trigonal SrAgCu2Sb2 [P-3m1], (10-10) surface plane, 7.6 Å thin film; SOGGA; DOS within ~0.2 eV of EF: 0.444 states/eV per atom
triclinic Zr8OsRu [P-1]; HSE; ΔEf: -0.29 eV per atom
monoclinic ordered Ge0.375Sn0.125Si0.5 [Cm]; OFR2 (remark: doubtful: it includes the strain energy of another functional's geometry); ΔEf: 0.04 eV per atom
P4N6O [Pnnm], Ge substituting for P (next to 4 N), 1 in 16; r²SCAN; total spin magnetic moment of the cell: 1 Bohr magnetons; maximum local spin moment: 0.162 Bohr magnetons
orthorhombic La3NiSi3 [Imm2], (010) surface plane, 10.8 Å thin film; r2SCAN+rVV10; DOS within ~0.2 eV of EF: 0.936 states/eV per atom
tetragonal CeCoGe3 [I4mm]; GGA-PBEsol; DOS within ~0.2 eV of EF: 1.289 states/eV per atom
Sc4Ga3Si [Pmm2], neutral Sc vacancy (next to 3 Ga and 4 Si), 32-atom cell, from the pure elements; r²SCAN; defect formation enthalpy ΔHf: 3.49 eV
Sc2NiAl [P4/mmm], (110) surface, 6.8 Å film; LDA (remark: doubtful: it includes the strain energy of another functional's geometry); specific surface energy: 1.66 J/m^2
tetragonal Y2CuGa [P4/mmm], (110) surface plane, 9.7 Å thin film; r2SCAN+SOC; specific surface energy: 1.13 J/m^2
SrMgIn3 [F222]; MS0; DOS within ~0.4 eV of EF: 0.279 states/eV per atom
In7As3Sb4 [C2/m], Sn substituting for In (next to 1 As and 5 Sb), 1 in 21; r²SCAN; a-axis length: 13.74 Å; lattice parameter b: 4.153 Å; c-axis lattice parameter: 12.79 Å; ⟨d⟩ from the doped site to its 6 NNs: 2.995 Å; ΔV_atom/V_atom: 0.186 %
rhombohedral MgSc2Hf [R-3m], (10-10) surface plane, 3.7 Å thin film; GGA-PBEsol (remark: doubtful: a label or description may not fit the structure that was computed); DOS within ~0.2 eV of EF: 1.857 states/eV per atom
trigonal ordered TiMoS3.5Te0.5 [P3m1], neutral molybdenum on the titanium site (6-fold site), 36-atom supercell, referenced to the pure elements; LDA (remark: doubtful: it includes the strain energy of another functional's geometry); defect formation enthalpy ΔHf: 1.42 eV
tetragonal CdSn4Se5 [I4/mmm]; PET-OMat-S (machine-learned potential); shear modulus (VRH average): 19.10 GPa; Hill Young's modulus EH: 50.05 GPa; C11: 71.83 GPa; C12: 44.39 GPa; C13: 13.97 GPa; C33: 107.4 GPa
tetragonal Nb3Ge2 [P4/mbm], (100) surface plane, 13.6 Å thin film; PET-OMat-S (machine-learned potential); specific surface energy: 2.01 J/m^2
Mg4Pt5Al [P4/mmm], Zn substituting for Al, 1 in 4; GGA-PBEsol; DOS within ~0.4 eV of EF: 0.243 states/eV per atom